DFT results

Within RPBE on r2SCAN geometries, a $\mathrm{Hf_{Al}}$ center in CuAl$_2$ (I4/mcm, tetragonal) (rich limits set by the pure elements or spontaneous vacancies, ignoring other compounds) (remark: not checked against measurements) is found to have a solution energy (Cu-rich, Hf from bulk Hf) of -0.56 eV and a solution energy (Al-rich, Hf from bulk Hf) of -0.33 eV.